| Compound | Space group | Method | Remark | Result |
|---|---|---|---|---|
| film of Pm-3m CsPbBr3(100) on Pm-3m BaZrO3(100) | - | r2SCAN+rVV10 | - | work of separation per unit area 1.08 J/m2; shortest interatomic distance across the interface 2.77 Å; potential step due to the interface dipole 1.30 eV |
| Rh3Y7 | P63mc | r²SCAN | - | magnetic moment per atom 0.0 Bohr magnetons per atom |
| film of P42/mnm IrO2(100) on P-4m2 AlInP2(112) [zincblende (110)] | - | r2SCAN+rVV10 | - | shortest interatomic distance across the interface 1.68 Å; potential step due to the interface dipole 0.962 eV |
| Sn(100) on AlF3(11−20) (rhombohedral trifluoride structure) | - | r2SCAN+rVV10 with HSE06 band edges | - | electron barrier height 1.91 eV |
| BiClTe on TeO2 | - | r2SCAN+rVV10 with HSE06 band edges | this method failed a lab check: barrier for holes | valence band discontinuity ΔEv (positive if higher in the bottom layer) -0.669 eV |
| P-3m1 HfS2(0001) on I41/amd GdVO4(100) | - | r2SCAN+rVV10 with HSE06 band edges | 4f levels left out | valence band discontinuity ΔEv (positive if higher in the film) 1.53 eV; conduction band discontinuity ΔEc (positive if higher in the film) -1.09 eV |
| ScTi2Ga4 | I4/mmm | r²SCAN | - | maximum atomic magnetic moment μ_max 0.66 μB; saturation magnetization 0.00 T; magnitude of the spin polarisation of the Fermi-level density of states 0.00 %; energy by which FM order is favored over the best competing order -11 meV per magnetic atom |
| Fm-3m Co2MnGe(111) on P-3m1 BaMg2As2(0001) | - | r2SCAN+rVV10 | this method failed a lab check: work of separation | work of separation per unit area 2.27 J/m2 |
| film of Pnma PbBi2S4(001) on F-43m CdS(110) | - | r2SCAN+rVV10 | - | work of separation per unit area 0.584 J/m2; shortest interatomic distance across the interface 2.57 Å; potential step due to the interface dipole -0.251 eV |
| film of Pm-3m FeRh(110) on R3m GeTe(11-20) | - | r2SCAN+rVV10 | - | shortest interatomic distance across the interface 2.40 Å; potential step due to the interface dipole 0.388 eV |
| GeRaS3 | P21/c | r2SCAN+rVV10 | - | bulk elastic modulus 28 GPa |
| film of Pnma Nb2C(100) on Cmcm TiSi2(010) | - | r2SCAN+rVV10 | - | work of separation per unit area 3.47 J/m2; shortest interatomic distance across the interface 2.07 Å; work function difference (film minus the substrate) -0.564 eV |
| film of Fm-3m ThP(100) on Fm-3m Rh(100), lattice match 2 | - | r2SCAN+rVV10 | - | work of separation per unit area 3.64 J/m2; shortest interatomic distance across the interface 2.34 Å; work function difference (film minus the substrate) -2.20 eV |
| film of R-3m NaInSe2(10-14) on Pa-3 PtAs2(110) | - | r2SCAN+rVV10 | - | work of separation per unit area 0.700 J/m2; shortest interatomic distance across the interface 2.44 Å; potential step due to the interface dipole -0.668 eV |
| film of Pbcn Mo2C(101) on I41/amd LuVO4(100) | - | r2SCAN+rVV10 with HSE06 band edges | this method failed a lab check: a barrier's change between two metals on one substrate | electron barrier height 0.501 eV; hole barrier height 3.92 eV |
| Fd-3m Si(110)/Pbcn CaNb2O6(010) interface | - | r2SCAN+rVV10 with HSE06 band edges | - | valence band discontinuity ΔEv (positive if higher in the film) 4.47 eV; conduction band discontinuity ΔEc (positive if higher in the film) 0.299 eV |
| Bi2Se3/CdI2 van der Waals heterostructure | - | r2SCAN+rVV10 with HSE06 band edges | - | conduction band discontinuity ΔEc (positive if higher in the top layer) -1.83 eV |
| film of F-43m ZnTe(110) on P41212 SiO2(100) | - | r2SCAN+rVV10 | - | shortest interatomic distance across the interface 1.83 Å |
| Cmcm YBO3(100)/P63/mmc MoSe2(0001) interface | - | r2SCAN+rVV10 with HSE06 band edges | - | valence band discontinuity ΔEv (positive if higher in the film) -1.65 eV; conduction band discontinuity ΔEc (positive if higher in the film) 4.07 eV |
| I41/amd Mg2NF(001)/I-42d MgGeAs2(001) interface | - | r2SCAN+rVV10 with HSE06 band edges | - | valence band discontinuity ΔEv (positive if higher in the film) -2.64 eV; conduction band discontinuity ΔEc (positive if higher in the film) -0.477 eV |
| film of I4/mmm In(001) on P21/m ZrTe3(001) | - | r2SCAN+rVV10 | - | work of separation per unit area 0.611 J/m2; shortest interatomic distance across the interface 3.13 Å; work function difference (film minus the substrate) -0.863 eV |
| NiTe2/WSSe monolayer (S side down) | - | r2SCAN+rVV10 | - | work of adhesion W_adh for rigid separation 0.294 J/m2; out-of-plane spacing between the 2D layer and the electrode 3.45 Å; WF of the contact 4.66 eV; sheet-induced vacuum level shift -0.667 eV |
| Ca2Hg(0 1 0) surface | Pnma | r²SCAN | - | work function φ 2.8 eV |
| Ir(111)/BiOI monolayer | - | r2SCAN+rVV10 with HSE06 band edges | this method failed a lab check: a barrier's change between two contacts, against spectra | electron barrier height -0.277 eV; hole barrier height 2.33 eV |
| InxGa1−xP (x = 0.8125)/InxAl1−xAs (x = 0.6875) (substrate: In0.625Al0.375As(001)) | - | HSE06+SOC | - | conduction band discontinuity ΔEc (positive if higher in the second layer) -0.0950 eV; valence band discontinuity ΔEv (positive if higher in the first layer) -0.191 eV; calculated Eg(first layer) 1.28 eV; calculated Eg(second layer) 0.990 eV |
| film of Pnma NiGe(101) on P-3m1 ZrTe2(0001) | - | r2SCAN+rVV10 | - | work of separation per unit area 0.974 J/m2; shortest interatomic distance across the interface 2.57 Å; work function difference (film minus the substrate) -0.282 eV |
| monolayer MoSe2 on Nb(110) | - | r2SCAN+rVV10 | - | work of adhesion W_adh for rigid separation 1.72 J/m2; out-of-plane spacing between the 2D layer and the electrode 2.38 Å; WF of the contact 4.61 eV; sheet-induced vacuum level shift -0.114 eV |
| film of R3m BaTiO3(11-20) on Fd-3m Ge(110) | - | r2SCAN+rVV10 | - | work of separation per unit area 1.17 J/m2; shortest interatomic distance across the interface 1.90 Å; potential step due to the interface dipole -1.41 eV |
| film of F-43m CuCl(110) on Im-3 CoSb3(110) | - | r2SCAN+rVV10 | - | shortest interatomic distance across the interface 2.25 Å |
| In0.9375Al0.0625As0.9375Sb0.0625/In0.6875Al0.3125As0.75Sb0.25 (substrate: GaSb(001)) | - | HSE06+SOC | - | conduction band discontinuity ΔEc (positive if higher in the second layer) 0.372 eV; valence band discontinuity ΔEv (positive if higher in the first layer) -0.0653 eV; calculated Eg(first layer) 0.298 eV; calculated Eg(second layer) 0.605 eV |
| film of Fm-3m Pd(100) on P4/mmm PdHg(111) | - | r2SCAN+rVV10 | - | work of separation per unit area 2.89 J/m2; shortest interatomic distance across the interface 2.60 Å; work function difference (film minus the substrate) 0.624 eV |
| O3Tl2Zr | Pnma | r²SCAN | with spin-orbit coupling | decomposition energy (negative if stable) 46 meV per atom |